Simulation summary

* amorphous SiO2 after drying, with exposed, strained Si and a free OH coverage of 1.4 per nm², reaction [C4H9S]* + HfCl4 → Cl* + [C4H9S]HfCl3 at a full inhibitor layer of butanethiol (bound by BuSH → C4H9S* + H*; 0.7 per nm²), surface cell area 1.45 nm²: r²SCAN+rVV10 (remark: one patch of a glass that a learned potential made; the slab has a lower form) Bader partial charge on the reacting Si atom in the transition-state structure 3.21 e, Bader partial charge on the reacting S atom in the transition-state structure -0.62 e, Bader partial charge on the reacting Hf atom in the transition-state structure 2.37 e, Bader partial charge on the reacting Cl atom in the transition-state structure -0.73 e
* β-Si3N4(0001) with respective NH2 and NH surface densities of 6.0 and 6.0 nm⁻², reaction N-SiH3* + NH2 → N-SiH2* + NH3 (hydrogen abstraction by a radical; following N-H* + SiH3(NiPr2) → N-SiH3* + HNiPr2; the grafted Si is bonded to one NH of the surface), cell area 1.50 nm²: r²SCAN+rVV10 (remark: charges from the smooth valence density) QTAIM charge on the reacting Si atom at the transition state 2.70 e, QTAIM charge on the reacting H atom at the transition state -0.54 e, QTAIM charge on the reacting N atom at the transition state -0.88 e
* otherwise H-covered 4H-SiC(000-1) with bilayer steps, reaction F* + H* → HF(g) (recombinative desorption) at an atom of a step's edge and the lower terrace's nearest (Si-F and C-H), 2.62 nm² cell: r²SCAN+rVV10 (remark: the saddle may be that of another motion) q_Bader of the reacting Si atom at the TS 2.91 e, q_Bader of the reacting C atom at the TS -2.81 e, q_Bader of the reacting F atom at the TS -0.79 e, q_Bader of the reacting H atom at the TS 0.73 e
* bare W(110), reaction SiMe3(OMe) → SiMe3* + OMe* (SiMe3(OMe) = methoxytrimethylsilane), 1.13 nm² cell: r²SCAN+rVV10 Bader partial charge on the reacting Si atom in the transition-state structure 2.66 e, Bader partial charge on the reacting O atom in the transition-state structure -1.39 e